Relaxed structures from a DFT study of the gas-phase protolysis TiCl4 + PH3 → Ti(PH2)Cl3 + HCl

They can include metastable forms and fragments. Learned potentials proposed many of the starting structures.

A free molecule (3 Cl, 2 H, 1 P and 1 Ti atoms, singlet), relaxed in ωB97X-D3(BJ):
7
pbc="F F F"
Ti -0.118 -0.504 0.651
Cl -2.119 -0.287 1.444
Cl 0.12 -2.225 -0.65
Cl 1.479 -0.282 2.095
P 0.116 1.473 -0.66
H -0.764 0.91 -1.628
H 1.285 0.916 -1.252
